{"compound": "double perovskite AgKCs2F6", "method": "r2SCAN", "F2 release energy [eV per molecule]": 3.23, "weight fraction released as F2 in the first step [%]": 3.6}